lanthanum scandium aluminum oxide La2ScAlO6 [P4/mmm], pressure: 2.5 GPa by PET-MAD-S 1.6 (machine-learned potential) → lowest q = 0 optical phonon frequency ν_opt (minus sign if imaginary) -59.29 cm^-1
FeCoNi [I4mm] by EAM (force field) → lowest q = 0 optical phonon frequency ν_opt (minus sign if imaginary) 180.3 cm^-1
α-Al3Y, biaxial ε_∥ = -1.2%, (0001) plane by PET-OMAD-S (machine-learned potential) → lowest q = 0 optical phonon frequency ν_opt (minus sign if imaginary) 123.3 cm^-1
Zn4S2SeTe [P3m1] by GGA-PBE → lowest q = 0 optical phonon frequency ν_opt (minus sign if imaginary) 39.11 cm^-1